DFT results

With DD-RSH-CAM, we obtain for Mn_Ga in GaSb (remark: an unsure finite-size correction; spin-orbit coupling matters here, and is left out; may be too deep; less sure for a partly filled d or f shell; this method missed its lab check) a transition level above valence band (0/-1) of 0.13 eV and a transition level below conduction band (0/-1) of 0.89 eV.

With HSE06, we obtain for interstitial C in monoclinic ZrO2 (P21/c) (in its lowest form at each charge) (remark: not checked against measurements) a transition level above valence band (+4/+2) of 2.47 eV, a pressure coefficient of the transition level's height above the valence band (+4/+2) of -30 meV/GPa and a pressure coefficient of the transition level's depth below the conduction band (+4/+2) of 26 meV/GPa.

With r2SCAN+rVV10 with HSE06 band edges + a polaron self-interaction correction, we obtain for Ag on Cd's site in wurtzite CdSe (P63mc) (remark: spin-orbit coupling matters here, and is left out; less sure for a partly filled d or f shell; may be too deep; this method missed its lab check) a transition level above valence band (0/-1) of 0.65 eV and a transition level below conduction band (0/-1) of 0.94 eV.

Calculations on interstitial Cu in FeSi-type RuSi (P213) with HSE06 (remark: an unsure finite-size correction; a lower state may be missing; spin-orbit coupling matters here, and is left out; less sure for a partly filled d or f shell; this method missed its lab check) yield a transition level above valence band (+1/0) of 0.45 eV and a transition level below conduction band (+1/0) of 0.30 eV.